Simulation summary

NaTlTcBr6 (P-31c, #163) by r²SCAN+rVV10 -> theoretical direct band gap 1.33 eV, theoretical energy gap including spin-orbit interaction 1.28 eV
Re3Se4Br (P2_1/c, #14) by r²SCAN -> theoretical direct band gap 1.72 eV, theoretical energy gap including spin-orbit interaction 1.50 eV